Simulation summary

| Crystal | Space group | Case | Theory | Remark | Result | expt. |
|---|---|---|---|---|---|---|
| tantalum metal (Ta) | Im-3m, cubic | (210) facet, unreconstructed, vicinal to (110) | LDA on rescaled PBEsol geometries | not checked against measurements | workfunction 4.35 eV | Ta (Im-3m): work function 4.2 eV (approximate value) |
| an isolated pair of neutral Ar and Br atoms | - | lowest electronic state found, relative to the separate atoms | scalar-relativistic MP2 | not checked against measurements | potential energy of interaction with the atoms 0.4 Å apart 2287.9 eV; potential energy of interaction with the atoms 0.45 Å apart 1677.5 eV; potential energy of interaction with the atoms 0.5 Å apart 1216.9 eV; potential energy of interaction with the atoms 0.6 Å apart 682.9 eV; potential energy of interaction with the atoms 0.7 Å apart 421.2 eV; potential energy of interaction with the atoms 0.8 Å apart 276.3 eV | - |